Computed values

r2SCAN predicts that BaZn4Sc2O8 in P2/m, no. 10 has a cell volume per atom of 13.6 Å³/atom.

r2SCAN gives CdZnS2 in P-4m2, no. 115 a cell volume per atom of 22.3 Å³/atom.

r2SCAN predicts that HfZrOs2 in Amm2, no. 38 has a cell volume per atom of 17.9 Å³/atom.

r2SCAN+U gives Na2CuZrO4 in C2/m, no. 12 a cell volume per atom of 11.6 Å³/atom.

HSE06 gives Mg2Pt3O8 in P63mc, no. 186 a cell volume per atom of 11.3 Å³/atom.

r2SCAN gives Li2PdAg2 in R-3m a cell volume per atom of 15.4 Å³/atom.

vdW-DF-cx gives BiScS3 in R3m, no. 160 a cell volume per atom of 23.1 Å³/atom.

r2SCAN+rVV10 predicts that KAgAu in Pmma, no. 51 has a cell volume per atom of 26.1 Å³/atom.